Iridium substituting for tin in rutile tin dioxide (P42/mnm, No. 136) (charge +2, spin 1/2, about D2h symmetry) was studied in PBEsol on HSE06 geometries, where its integrated spin density summed over all Ir sites equals 0.47 electrons, its integrated spin density summed over all O sites equals 0.52 electrons and its integrated spin density summed over all Sn sites equals 0.01 electrons.
Within r2SCAN on HSE06 geometries, iridium substituting for zinc in B4 zinc oxide (defect charge 0, electron spin 3/2, point symmetry close to C_3v) is found to have an integrated spin density summed over all Ir sites of 2.21 electrons, an integrated spin density summed over all O sites of 0.69 electrons and an integrated spin density summed over all Zn sites of 0.10 electrons.